Computed values

- PdMgO3 [P-31c]: r2SCAN+rVV10 rigidity modulus 66 GPa, Young's modulus of elasticity 174 GPa
- Nb3NiBiPb3O13 [Cc]: DFT-r2SCAN theoretical density 7.70 g/cc, decomposition energy ΔEd (compound minus competing phases) 21 meV per atom
- La3BiPd4O10 [Pm]: DFT-r2SCAN ΔHf -2.06 eV/atom
- Zn3P4S [Pna21], (100) surface: DFT-r2SCAN surface energy per unit area 0.38 J m⁻²